DFT results

Task: estimate the a mean-field microkinetic model on optB88-vdW//rev-vdW-DF2 (worse than guessing on published processes) result for the thermal ALD cycle IrH(CO)4 / purge / O3 / purge for Ir on Ir(111) (doses: 10 Pa for 2 s then 100 Pa for 10 s, with 5 s purges) (remark: this model missed its lab check; the model has no sink for the precursor's carbon, so any that stays limits growth; saturation is unsure, as dense layers rebuild the surface; unlimited, CVD-like growth from an endless supply of gas; the outcome rests on a by-product's vapour pressure, which is very unsure).
Answer: net Ir GPC at 400 °C 120000 atoms/nm²